DFT results

| Formula | Space group | Method | Result |
|---|---|---|---|
| lead mercury fluoride PbHg2F6 | I4/mmm, No. 139 | DFT (r2SCAN) | net magnetization 0.00 μ_B/atom |
| ThRh6As4 | P-6m2 | DFT (r2SCAN) | volumetric mass density 10.90 g/cm³; energy relative to competing phases 27 meV/atom; cohesive energy of the solid 5.29 eV/atom; N(EF) 0.47 per eV per atom |
| TaNbH6As4O18 | P1, No. 1 | DFT (r2SCAN) | E_f -1.59 eV/atom |
| CaSn4 | I4/m | DFT (r2SCAN) | solar absorption efficiency of a flat surface 25 %; −ε1/ε2 at 532 nm 0.76; reflectance R at λ = 532 nm 75 %; luminous transmittance in daylight (10 nm film) 12 %; reflectance contrast between polarisations at 532 nm 13 points; intermediate-to-maximum principal plasma frequency ratio 0.71 |